Simulation summary

## rhombohedral Ti3VO6 [No. 146], +0.75% axial strain in the [11-20] direction
DFT (PBEsol) results
lattice parameter along the a axis: 5.000 Å
lattice parameter c: 13.92 Å
density ρ: 4.778 g cm⁻³
avg. NN distance r_NN: 1.976 Å
minimum distance from V to its nearest neighbors: 2.020 Å
maximum first-shell bond length around vanadium: 2.040 Å